Relaxed structures from a DFT study of interstitial O near the interface of amorphous HfO2 on monolayer MoS2

They can include metastable forms and reference structures, such as a clean host or a free molecule. Learned potentials proposed many of the starting structures, and made any amorphous part.

A periodic cell (H16Hf92Mo32O193S64), relaxed in HSE06+D3(BJ):
397
Lattice="12.6898 10.9897 0 -12.6898 10.9897 0 0 0 19.6023" pbc="T T T"
O 0.997 7.302 0.142
S 1.159 1.621 1.521
S -0.433 4.359 1.533
S 2.736 4.357 1.518
S -5.188 7.113 1.504
S -2.013 7.1 1.508
S 4.328 7.133 1.504
S 7.509 7.108 1.496
S -9.931 9.874 1.495
S -6.778 9.883 1.525
S -3.605 9.907 1.534
S -0.421 9.896 1.504
S 2.748 9.894 1.518
S 5.907 9.89 1.528
S 9.093 9.89 1.499
S -8.36 12.611 1.512
S -5.182 12.614 1.531
S 4.325 12.621 1.531
S 7.503 12.617 1.522
S 10.687 12.626 1.549
S -6.765 15.339 1.52
S -0.424 15.334 1.546
S 2.739 15.343 1.548
S 5.92 15.345 1.53
S -2.004 18.075 1.496
S 1.168 18.087 1.501
S 4.324 18.109 1.526
S -0.41 20.864 1.474
S -3.585 4.352 1.55
S 1.118 7.171 1.612
S -2.009 12.629 1.575
S 1.158 12.613 1.551
S -3.582 15.332 1.554
Mo 2.768 6.195 3.034
Mo 5.916 6.205 3.033
Mo -5.199 8.946 3.037
Mo -2.004 8.945 3.025
Mo 7.498 8.944 3.023
Mo -8.359 8.954 3.05
Mo -3.602 17.188 3.047
Mo -1.995 19.927 3.002
Mo 1.169 19.932 3.017
Mo -0.417 0.691 3.055
Mo 1.158 3.448 3.07
Mo -2.001 3.453 3.097
Mo -6.772 6.202 3.05
Mo -3.606 6.207 3.052
Mo -0.458 6.188 3.069
Mo 1.16 9.002 3.066
Mo 4.33 8.957 3.051
Mo -9.946 11.697 3.052
Mo -6.777 11.702 3.063
Mo -3.612 11.707 3.086
Mo -0.427 11.689 3.087
Mo 2.752 11.704 3.08
Mo 5.917 11.705 3.066
Mo 9.087 11.698 3.056
Mo -8.362 14.439 3.051
Mo -5.189 14.442 3.071
Mo 1.161 14.437 3.096
Mo 4.337 14.443 3.074
Mo 7.506 14.442 3.068
Mo -2.005 14.451 3.114
Mo -0.417 17.185 3.052
Mo 2.75 17.188 3.058
S -3.605 9.827 4.545
S 9.1 9.825 4.525
S -0.411 20.815 4.541
S 1.156 1.603 4.59
S -3.605 4.382 4.612
S -0.413 4.368 4.623
S 2.759 4.37 4.592
S -5.194 7.126 4.583
S -2.038 7.131 4.585
S 1.174 7.123 4.56
S 4.342 7.121 4.578
S 7.496 7.126 4.569
S -0.44 9.846 4.584
S -9.952 9.859 4.577
S -6.774 9.861 4.594
S 2.766 9.874 4.612
S 5.928 9.857 4.589
S -8.365 12.613 4.594
S -5.209 12.617 4.619
S -2.026 12.596 4.639
S 1.158 12.597 4.62
S 4.342 12.617 4.615
S 7.503 12.609 4.606
S 10.673 12.58 4.612
S -6.784 15.376 4.584
S -3.614 15.38 4.619
S -0.412 15.385 4.629
S 2.763 15.367 4.616
S 5.923 15.372 4.599
S -2.017 18.116 4.559
S 1.173 18.116 4.579
S 4.337 18.114 4.589
H -3.673 10.106 6.675
H 9.005 10.153 6.678
H -1.43 18.399 6.945
H -1.393 7.43 6.958
H -3.655 14.371 7.139
H -3.661 3.406 7.156
O -10.2 12.989 7.202
O 2.489 12.994 7.237
O -0.608 2.567 7.327
O -0.774 10.649 7.296
O 11.889 10.664 7.255
O -0.621 13.543 7.345
O -0.558 18.485 7.339
O -0.524 7.503 7.363
O -3.514 10.755 7.362
O 9.157 10.804 7.366
H -6.362 16.407 7.447
H 6.317 16.391 7.437
O -5.919 6.251 7.54
O 1.615 4.755 7.617
O 6.748 6.283 7.558
O 3.652 6.619 7.641
Hf -1.956 12.166 7.555
Hf 10.735 12.194 7.56
O 1.598 15.723 7.625
O 3.64 17.564 7.651
O -8.384 9.769 7.803
O 4.31 9.793 7.841
O 5.336 14.845 7.812
O -7.349 14.856 7.791
O -10.791 9.761 7.927
O -3.725 13.769 7.892
O 8.975 13.8 7.915
O 1.912 9.76 7.981
O -7.51 12.045 8.23
Hf 1.065 2.844 8.322
Hf 3.615 4.731 8.284
O -1.659 4.983 8.345
Hf -9.593 11.478 8.295
Hf 3.095 11.491 8.346
O 5.172 12.069 8.291
Hf 3.597 15.676 8.3
O -1.69 15.985 8.328
Hf -0.019 9.268 8.434
Hf 1.041 13.816 8.355
Hf -0.043 20.264 8.371
O -5.11 8.947 8.479
O 7.568 8.99 8.484
Hf 0.115 5.806 8.571
Hf -9.45 8.203 8.596
Hf 3.257 8.216 8.646
Hf -6.095 13.553 8.641
Hf 0.097 16.789 8.558
Hf 6.595 13.564 8.689
Hf -6.705 10.182 8.821
Hf 5.977 10.211 8.874
O 1.279 18.501 9.032
O 1.301 7.495 9.073
O -5.187 11.624 9.239
O 1.061 1.108 9.285
Hf -5.462 7.011 9.252
Hf 7.217 7.059 9.257
O 7.503 11.656 9.273
O 1.068 12.076 9.326
O -3.559 6.403 9.437
O -1.964 8.816 9.422
Hf -3.572 10.022 9.403
Hf 9.113 10.056 9.411
O -2.22 11.678 9.445
O -3.587 17.395 9.441
O -1.982 19.816 9.392
O -7.378 8.045 9.536
O 10.476 11.699 9.451
O 2.982 3.202 9.571
Hf -3.056 4.382 9.609
O 5.311 8.083 9.576
O 2.958 14.158 9.605
O -5.182 15.315 9.556
Hf -3.063 15.37 9.606
O 7.508 15.35 9.581
O 0.589 4.235 9.894
O 0.53 15.223 9.864
O 3.711 5.535 10.169
O 3.748 16.463 10.188
O -9.525 11.14 10.301
O 0.428 20.702 10.318
O 0.467 9.664 10.388
O 3.189 11.125 10.35
O -0.458 17.521 10.449
O -0.477 6.517 10.452
O -6.724 13.486 10.506
O -1.562 3.165 10.583
O 5.975 13.513 10.557
O -1.582 14.154 10.595
O -6.904 10.526 10.749
O 3.065 19.25 10.705
O 3.071 8.262 10.767
O 8.467 8.525 10.848
O 5.816 10.546 10.812
O -4.218 8.5 10.853
Hf -2.453 18.318 10.925
Hf -2.447 7.32 10.95
O -4.127 13.579 11.031
O -6.181 6.191 11.079
O 6.503 6.18 11.053
O 8.573 13.62 11.055
Hf 0.882 18.953 11.147
Hf 0.904 7.892 11.205
Hf -11.513 11.5 11.172
Hf 1.194 11.463 11.219
Hf 4.635 17.948 11.245
Hf 4.637 6.96 11.293
O -3.797 10.888 11.308
O 8.895 10.915 11.325
Hf -2.363 12.52 11.327
Hf 10.321 12.539 11.343
Hf 2.949 3.988 11.445
O -2.409 5.313 11.387
Hf -5.572 12.01 11.398
O -2.401 16.315 11.361
Hf 7.12 12.032 11.462
Hf 3.021 14.912 11.492
Hf -5.826 15.106 11.542
Hf -0.471 4.636 11.633
Hf 6.898 15.127 11.59
Hf -0.464 15.632 11.633
Hf -8.648 10.166 11.835
Hf 4.064 10.175 11.903
O 1.507 5.42 11.977
O 1.549 16.286 11.97
O 1.804 2.283 12.077
O -1.021 8.216 12.139
O 1.847 13.232 12.123
O -1.028 19.234 12.119
O -0.626 0.737 12.201
O -0.62 11.727 12.206
O -7.789 15.18 12.267
O 4.954 15.164 12.333
O -10.629 10.174 12.435
O -7.488 8.559 12.477
O 5.24 8.565 12.506
O 2.111 10.22 12.533
Hf -4.388 9.275 12.752
Hf 8.291 9.266 12.768
O -3.378 7.377 13.013
O -8.151 11.6 13.009
O -5.813 13.377 13.032
O -4.465 15.618 13.016
O -3.381 18.354 12.973
O 1.547 18.807 12.99
O -4.45 4.679 13.086
O 3.78 6.495 13.105
O 1.545 7.862 13.066
O -5.561 10.826 13.137
O 4.617 11.608 13.066
O 6.924 13.403 13.081
O 3.785 17.459 13.078
O 7.186 10.853 13.21
O -2.856 12.641 13.302
O 9.851 12.674 13.328
O -0.346 3.572 13.367
O -0.343 14.527 13.36
O -2.711 9.815 13.537
O 9.987 9.794 13.523
O -0.465 17.096 13.612
O 2.803 4 13.672
O 2.849 14.958 13.71
O -0.448 6.16 13.752
Hf 1.806 6.057 14.019
Hf 1.825 17.005 13.957
Hf -1.602 18.889 14.043
Hf 1.338 2.571 14.123
O 6.067 5.906 14.145
Hf -1.601 7.945 14.078
Hf 11.215 11.306 14.139
O -6.611 5.925 14.211
Hf -1.473 11.332 14.155
Hf 1.368 13.544 14.152
Hf -7.697 7.661 14.292
Hf 5.042 7.677 14.338
Hf -4.116 13.964 14.275
Hf 8.602 14.01 14.323
Hf 1.622 20.388 14.341
Hf 4.671 4.437 14.408
Hf -4.575 6.291 14.442
O -5.491 8.294 14.369
O 7.224 8.274 14.38
Hf 1.643 9.409 14.438
Hf -6.772 11.885 14.384
Hf -4.598 17.233 14.375
O -0.39 9.59 14.525
Hf 5.968 11.863 14.48
Hf 4.704 15.414 14.461
O -0.41 20.525 14.542
O -10.977 11.472 14.622
O 1.756 11.492 14.709
O -9.112 9.07 14.796
O 3.616 9.065 14.85
O -7.858 13.471 15.116
Hf -1.078 15.73 15.139
O -2.653 17.125 15.103
O -2.625 6.208 15.198
O 4.853 13.465 15.179
O -0.21 1.712 15.337
O 0.987 4.507 15.329
Hf -1.069 4.791 15.264
O -0.201 12.73 15.344
O 0.983 15.517 15.302
O 1.397 18.478 15.339
O 3.532 5.852 15.427
O 1.369 7.503 15.432
O -2.463 14.235 15.438
O 3.508 16.831 15.433
O -2.444 3.271 15.493
O -5.105 12.686 15.514
O -4.84 15.476 15.488
O -4.798 4.568 15.568
O -6.978 10.329 15.627
O 7.581 12.792 15.575
O 5.769 10.297 15.702
O -2.462 11.502 15.834
O 10.221 11.488 15.811
O -2.634 8.693 15.903
O 9.934 8.677 15.877
O 2.312 2.52 16.07
O 2.315 13.555 16.117
O -7.453 7.787 16.318
O 5.331 7.781 16.344
O -0.675 17.517 16.361
O 7.901 6.878 16.46
Hf -5.68 8.931 16.457
O -0.627 6.404 16.634
O -4.798 7.035 16.585
Hf 7.148 8.861 16.569
O -11.023 9.621 16.605
O -7.348 15.469 16.569
O 5.337 15.503 16.613
O 1.738 9.647 16.682
Hf -11.379 11.65 16.678
Hf 1.359 11.684 16.741
Hf -8.805 9.462 16.815
Hf 3.976 9.476 16.855
Hf -1.404 2.028 17.043
Hf -1.411 13.054 17.033
Hf -8.397 13.35 17.082
Hf 4.284 13.42 17.13
O -0.813 15.054 17.132
Hf -2.49 18.059 17.086
O -0.762 3.976 17.197
Hf -2.396 7.143 17.194
O 8.118 10.512 17.189
Hf 0.845 18.677 17.207
Hf 1.314 3.889 17.281
Hf 10.283 10.146 17.347
O -4.553 10.342 17.317
O -9.325 11.458 17.278
O 3.408 11.502 17.33
Hf 1.265 14.949 17.278
Hf -5.44 15.995 17.311
Hf -5.44 5.095 17.371
Hf 3.886 5.916 17.418
Hf 0.952 7.668 17.366
Hf -2.291 10.143 17.389
O -0.53 11.135 17.423
O 12.104 11.054 17.394
Hf 3.837 16.957 17.427
Hf -4.869 12.439 17.48
Hf 7.793 12.538 17.541
O 1.817 5.798 17.741
O 3.18 7.857 17.785
O -0.887 8.53 17.828
O 1.654 16.888 17.823
O 3.076 18.872 17.789
O -6.821 12.465 17.892
O -1.054 19.396 17.915
O 0.631 2.111 18.006
O 3.347 3.869 18.043
O 5.852 12.553 17.956
O 0.6 13.202 18.02
O 3.289 14.981 18.041
O -7.05 9.416 18.094
O -4.829 14.333 18.083
O -3.462 5.644 18.211
O 8.995 8.465 18.247
O 5.741 9.355 18.151
O -2.886 12.229 18.192
O 9.79 12.242 18.198
O 7.836 14.433 18.171
O -3.475 16.588 18.206
O 5.739 6.044 18.517
O -7.016 6.123 18.522
H -6.864 10.291 18.457
H -3.087 4.86 18.616
O -3.156 8.549 18.624
H 5.95 10.198 18.567
H -3.084 15.809 18.605
H -4.08 8.631 18.857
H 5.908 6.87 18.977
H -6.871 6.953 18.983
H 8.841 8.298 19.177

A periodic cell (H16Hf92Mo32O193S64, charge -1, net moment 1 μB), relaxed in HSE06+D3(BJ):
397
Lattice="12.6898 10.9897 0 -12.6898 10.9897 0 0 0 19.6023" pbc="T T T"
S 1.23 6.845 1.542
S -5.126 6.858 1.546
S 7.562 6.858 1.53
S -9.869 9.617 1.545
S -0.354 9.608 1.53
S 2.816 9.613 1.544
S -5.127 12.35 1.547
S 7.562 12.357 1.544
S -6.718 15.092 1.543
S 5.975 15.095 1.55
S -1.939 17.835 1.521
S 1.233 17.84 1.536
S -0.345 20.608 1.522
S 1.224 1.363 1.559
S -3.524 4.109 1.565
S -0.357 4.106 1.556
S 2.799 4.102 1.571
S -1.959 6.846 1.553
S 4.375 6.865 1.562
S -6.716 9.612 1.571
S -3.539 9.625 1.572
S 5.971 9.613 1.563
S 9.155 9.631 1.558
S 1.222 12.344 1.561
S -8.305 12.353 1.557
S -1.94 12.355 1.579
S 4.384 12.352 1.556
S 10.75 12.366 1.576
S -3.522 15.086 1.551
S -0.352 15.084 1.552
S 2.802 15.086 1.571
S 4.38 17.857 1.568
Mo -1.93 19.673 3.049
Mo -0.356 0.437 3.093
Mo -1.941 3.208 3.11
Mo 1.22 3.189 3.11
Mo -6.712 5.942 3.083
Mo -3.544 5.946 3.091
Mo -0.359 5.943 3.082
Mo 2.808 5.938 3.096
Mo 5.98 5.942 3.073
Mo -8.298 8.694 3.099
Mo -5.135 8.684 3.087
Mo -1.936 8.681 3.071
Mo 1.23 8.68 3.069
Mo 4.393 8.692 3.093
Mo 7.558 8.684 3.071
Mo -9.887 11.438 3.1
Mo -6.715 11.441 3.096
Mo -3.546 11.447 3.098
Mo -0.356 11.422 3.099
Mo 2.804 11.434 3.1
Mo 5.977 11.439 3.092
Mo 9.146 11.449 3.091
Mo -8.295 14.182 3.095
Mo -5.125 14.187 3.076
Mo -1.94 14.193 3.104
Mo 1.222 14.173 3.108
Mo 4.395 14.18 3.096
Mo 7.564 14.186 3.082
Mo -3.538 16.934 3.062
Mo -0.355 16.928 3.071
Mo 2.808 16.927 3.091
Mo 1.23 19.674 3.065
S 1.211 1.347 4.635
S -3.545 4.119 4.632
S -0.356 4.132 4.636
S 2.819 4.11 4.64
S -5.131 6.861 4.623
S -1.955 6.857 4.612
S 1.229 6.859 4.623
S 4.405 6.855 4.622
S 7.569 6.859 4.603
S -9.891 9.597 4.627
S -6.71 9.606 4.639
S -3.532 9.581 4.589
S -0.345 9.575 4.6
S 2.803 9.593 4.626
S 5.986 9.601 4.631
S 9.162 9.576 4.572
S -1.958 12.35 4.635
S 1.214 12.334 4.636
S 4.394 12.349 4.635
S 10.732 12.349 4.631
S -8.298 12.354 4.636
S -5.136 12.367 4.63
S 7.556 12.36 4.628
S -6.703 15.109 4.614
S -3.543 15.117 4.618
S -0.356 15.12 4.63
S 2.819 15.099 4.638
S 5.985 15.105 4.62
S -1.954 17.847 4.587
S 1.227 17.848 4.615
S 4.397 17.845 4.626
S -0.35 20.566 4.59
H -3.655 10.109 6.695
H 9.027 10.136 6.664
H -1.43 7.441 6.961
H -1.429 18.439 6.952
H -3.683 3.417 7.128
H -3.665 14.388 7.122
O -0.799 10.677 7.25
O 11.897 10.685 7.25
O -10.209 13.031 7.205
O 2.48 13.037 7.21
O -0.628 2.588 7.322
O -0.555 7.536 7.345
O 9.155 10.806 7.34
O -0.632 13.564 7.332
O -0.554 18.527 7.337
O -3.537 10.783 7.368
Hf 10.725 12.204 7.536
H -6.385 16.421 7.461
H 6.301 16.437 7.455
O 1.599 4.787 7.606
O -5.957 6.309 7.56
O 6.727 6.3 7.556
Hf -1.973 12.19 7.55
O 1.598 15.771 7.604
O 3.633 17.626 7.645
O 3.623 6.645 7.658
O -8.383 9.818 7.815
O 4.294 9.826 7.819
O -7.36 14.886 7.806
O 5.329 14.895 7.801
O -10.789 9.801 7.942
O -3.726 13.8 7.889
O 8.945 13.818 7.893
O 1.893 9.81 7.953
Hf 1.04 2.879 8.324
Hf 3.597 4.75 8.288
O -1.683 5.04 8.313
Hf -9.598 11.526 8.307
Hf 3.086 11.531 8.318
O -7.518 12.091 8.255
O 5.167 12.105 8.251
Hf 1.037 13.864 8.323
Hf 3.596 15.737 8.291
O -1.68 16.018 8.305
Hf -0.047 9.306 8.395
Hf -0.036 20.298 8.385
O -5.12 8.99 8.511
O 7.559 9.012 8.463
Hf 0.1 16.832 8.546
Hf 0.099 5.845 8.564
Hf -9.445 8.252 8.618
Hf 3.23 8.26 8.632
Hf -6.102 13.585 8.665
Hf 6.592 13.603 8.662
Hf 5.97 10.244 8.835
Hf -6.711 10.226 8.851
O 1.282 18.531 9.035
O 1.269 7.558 9.054
Hf 7.213 7.087 9.245
O 7.493 11.682 9.237
O 1.053 1.135 9.284
Hf -5.472 7.054 9.27
O -5.191 11.669 9.259
O 1.072 12.135 9.3
O -3.572 6.461 9.441
O -1.973 8.852 9.417
Hf -3.575 10.057 9.427
Hf 9.101 10.079 9.392
O -2.219 11.709 9.445
O 10.463 11.718 9.429
O -3.582 17.432 9.414
O -1.986 19.849 9.387
O 2.957 3.219 9.57
Hf -3.065 4.437 9.591
O -7.392 8.106 9.563
O 5.303 8.108 9.554
O 2.959 14.219 9.582
O -5.176 15.353 9.552
Hf -3.06 15.408 9.581
O 7.495 15.396 9.563
O 0.538 4.276 9.855
O 0.542 15.265 9.858
O 3.743 5.529 10.175
O 3.729 16.535 10.176
O 0.432 9.753 10.339
O -9.523 11.172 10.31
O 3.178 11.168 10.322
O 0.439 20.713 10.335
O -0.481 17.553 10.431
O -0.477 6.563 10.456
O -6.726 13.533 10.53
O 5.957 13.545 10.522
O -1.59 3.208 10.568
O -1.583 14.194 10.572
O 3.063 8.292 10.743
O 3.05 19.289 10.731
O 8.455 8.549 10.831
O -6.902 10.581 10.779
O 5.792 10.584 10.767
O -4.213 8.545 10.89
Hf -2.465 18.354 10.918
O 6.514 6.223 11.047
Hf -2.45 7.356 10.989
O -4.13 13.628 11.045
O 8.545 13.639 11.022
O -6.2 6.229 11.08
Hf 0.843 7.997 11.182
Hf -11.52 11.521 11.171
Hf 1.191 11.524 11.189
Hf 0.88 18.953 11.159
Hf -8.069 7.005 11.278
Hf 4.639 6.994 11.264
O -3.794 10.937 11.327
O 8.875 10.938 11.298
Hf -2.371 12.565 11.329
Hf 10.305 12.577 11.308
O -2.417 16.348 11.35
O -2.429 5.345 11.359
Hf -5.574 12.051 11.436
Hf 7.105 12.063 11.425
Hf 3.011 3.969 11.463
Hf 2.987 14.986 11.466
Hf -0.47 4.689 11.638
Hf -5.8 15.152 11.551
Hf 6.868 15.161 11.565
Hf -0.478 15.674 11.616
Hf -8.647 10.219 11.863
Hf 4.055 10.198 11.866
O 1.561 5.341 11.968
O 1.525 16.395 11.95
O 1.833 2.285 12.083
O -1.037 8.296 12.143
O 1.827 13.296 12.091
O -1.04 19.266 12.105
O -0.64 0.772 12.171
O -0.619 11.772 12.192
O -7.742 15.239 12.29
O 4.916 15.217 12.302
O -7.49 8.613 12.492
O 5.266 8.606 12.463
O 2.08 10.216 12.465
O -10.616 10.251 12.472
Hf 8.279 9.309 12.748
Hf -4.37 9.3 12.801
O -3.378 7.394 13.044
O 1.492 7.857 13.023
O -8.116 11.641 13.04
O 4.575 11.636 13.03
O 6.881 13.422 13.045
O -4.458 15.672 13.037
O -3.391 18.401 12.972
O 1.531 18.88 13.009
O -4.485 4.691 13.05
O 3.791 6.577 13.099
O -5.805 13.424 13.056
O 3.77 17.528 13.106
O -5.534 10.87 13.178
O 7.15 10.882 13.168
O -0.363 3.527 13.334
O -2.838 12.694 13.305
O 9.816 12.689 13.284
O -0.349 14.596 13.345
O -0.553 6.073 13.468
O 9.971 9.846 13.509
O -2.692 9.838 13.561
O -0.47 17.165 13.643
O 2.877 3.983 13.678
O 2.812 15.026 13.682
Hf 1.891 6.071 13.966
Hf 1.805 17.07 13.966
Hf -1.613 18.958 14.036
Hf 1.368 2.596 14.113
Hf -1.448 11.339 14.129
Hf 11.2 11.369 14.111
Hf 1.346 13.595 14.129
O -6.648 5.966 14.185
O 6.07 5.968 14.171
Hf -1.576 7.911 14.151
Hf -7.671 7.734 14.326
Hf 5.062 7.753 14.31
Hf -4.109 14.01 14.284
Hf 8.551 14.025 14.282
Hf 4.732 4.436 14.441
Hf -4.607 6.301 14.446
O -5.501 8.331 14.395
O 7.219 8.329 14.38
Hf 1.656 9.43 14.379
Hf -6.75 11.885 14.445
Hf 5.931 11.899 14.44
Hf 4.669 15.471 14.448
Hf -4.596 17.29 14.395
Hf 1.622 20.451 14.368
O -0.375 9.591 14.549
O -0.413 20.602 14.51
O 1.718 11.532 14.642
O -10.959 11.535 14.656
O -9.115 9.121 14.823
O 3.649 9.181 14.78
Hf -1.089 4.784 15.038
O 4.824 13.504 15.139
O -2.647 17.204 15.125
O 0.981 4.584 15.237
O -2.704 6.089 15.194
O -7.852 13.478 15.16
Hf -1.084 15.796 15.165
O -0.208 1.772 15.327
O -0.215 12.782 15.322
O 0.97 15.566 15.306
O -2.461 3.275 15.411
O 3.544 5.8 15.422
O 1.622 7.527 15.361
O -2.464 14.299 15.442
O 3.47 16.865 15.446
O 1.37 18.54 15.354
O -4.894 4.516 15.523
O -5.123 12.777 15.543
O 7.557 12.782 15.538
O -4.834 15.539 15.507
O -6.963 10.326 15.673
O 5.78 10.333 15.671
O -2.485 11.55 15.776
O 10.228 11.547 15.795
O -0.65 6.895 15.922
O -2.742 8.668 15.894
O 9.991 8.74 15.872
O 2.291 2.597 16.083
O 2.292 13.589 16.086
O 5.274 7.823 16.336
O -7.458 7.829 16.351
O -0.664 17.528 16.439
O -4.909 6.944 16.492
O 7.888 6.965 16.477
Hf -5.614 8.899 16.556
Hf 7.102 8.934 16.575
O -11.03 9.696 16.62
O 1.698 9.683 16.614
O -7.336 15.497 16.599
O 5.285 15.521 16.595
Hf -11.398 11.733 16.697
Hf 1.307 11.714 16.688
Hf -8.785 9.525 16.836
Hf 3.919 9.513 16.827
Hf -1.439 2.154 16.991
O -0.812 4.211 17.044
Hf -1.434 13.09 17.016
Hf -8.422 13.436 17.113
Hf 4.253 13.448 17.094
O -0.817 15.078 17.145
Hf -2.469 18.133 17.105
Hf 1.27 4.01 17.219
Hf -2.303 7.064 17.195
Hf 0.849 7.703 17.21
O -4.589 10.489 17.221
O 8.126 10.54 17.194
Hf 0.862 18.729 17.23
Hf -5.475 5.088 17.34
Hf -2.403 10.183 17.29
Hf 10.307 10.22 17.334
O -9.345 11.534 17.309
O 3.368 11.529 17.283
Hf 1.256 14.976 17.276
Hf -5.442 16.07 17.329
Hf 3.86 6.002 17.403
O -0.592 11.181 17.365
O 12.101 11.163 17.407
Hf 3.818 16.988 17.431
Hf -4.911 12.535 17.51
Hf 7.767 12.565 17.506
O 1.751 5.907 17.709
O 3.135 7.927 17.81
O -0.922 8.722 17.768
O 1.667 16.919 17.834
O 3.069 18.923 17.791
O -6.858 12.555 17.941
O 5.818 12.558 17.916
O -1.015 19.482 17.913
O 0.527 2.283 17.965
O 3.293 3.989 18.025
O 0.598 13.217 18.001
O 3.269 14.992 18.038
O -7.032 9.444 18.133
O 5.683 9.468 18.126
O -4.846 14.425 18.135
O -3.51 5.639 18.177
O -2.923 12.298 18.164
O 9.781 12.338 18.152
O 7.8 14.431 18.172
O -3.463 16.652 18.207
O -3.494 8.474 18.299
O 9.056 8.535 18.269
O -7.026 6.102 18.526
O 5.714 6.1 18.513
O -0.689 6.771 18.49
H -6.83 10.311 18.502
H 5.86 10.352 18.471
H -3.149 4.879 18.636
H -3.076 15.865 18.594
H -6.855 6.913 19.011
H 5.873 6.891 19.032
H -3.574 8.363 19.246
H 8.962 8.433 19.216
